DFT results

Compound, System, Functional, Remark, net atomic charge on the attacked W (Bader) [e], Bader charge of the leaving oxygen [e]
amorphous WO3, "reaction W-O + H2S → W-SH + H-O of one molecule with one W-O bond, at one 2.02 Å bond picked as typical, with the attacked W bonded to 5 O, and the leaving O to 2 W at an angle of 170° to the bond, before the molecule comes", r2SCAN+rVV10, "a learned potential made the glass; its cells are open ones, with large voids", 2.90, -1.07